DFT results

Pb2AlF7 in Cc; DFT-PBE; magnetic moment per atom: 0.00 Bohr magnetons per atom
tetragonal Li<sub>3</sub>Fe<sub>3</sub>Mo<sub>2</sub>O<sub>12</sub> in I-4m2; r2SCAN+U (remark: the magnetic order is undecided); magnetic moment per atom: 0.24 Bohr magnetons per atom